First-principles data

Q: What does PET-OMAD-S (machine-learned potential) give for intermetallic Mg4Cu2Zn (R-3m)?
A: The volume is 17 Å³ per atom.

Task: estimate the PET-OMat-S (machine-learned potential) result for intermetallic La2RuZn4 (P4/nmm).
Answer: volume 20 Å³ per atom

Q: What does PET-OMat-S (machine-learned potential) give for intermetallic MnFeNiGa (F-43m)?
A: The volume is 12 Å³ per atom.

Task: estimate the HSE06 result for ordered PbS0.5Te0.5 (R3m).
Answer: volume 32 Å³ per atom

Task: estimate the PBEsol result for intermetallic Ba5Zn4Cd2 (Amm2).
Answer: volume 31 Å³ per atom

Task: estimate the PET-OMat-S (machine-learned potential) result for Co2Ag2Cu (C2/m).
Answer: volume 14 Å³ per atom

Q: What does HSE06 give for GeSi2 (P2_1/m)?
A: The volume is 21 Å³ per atom.

Q: What does r2SCAN give for Y3LuAs2SbBi (Pm)?
A: The volume is 27 Å³ per atom.

Q: What does SevenNet-l3i5 (machine-learned potential) give for the tantalum niobium cobalt phosphide TaNb3Co4P4 (Pm)?
A: The volume is 13 Å³ per atom.

Q: What does SevenNet-0 (machine-learned potential) give for intermetallic TaWRu2Co4 (P4mm)?
A: The volume is 13 Å³ per atom.

Q: What does MACE-MPA-0+D3(BJ) (machine-learned potential) give for H2HgNCl (Pmma)?
A: The volume is 16 Å³ per atom.

Q: What does HSE06 give for intermetallic Ba4Sn2Bi5 (P2/m)?
A: The volume is 38 Å³ per atom.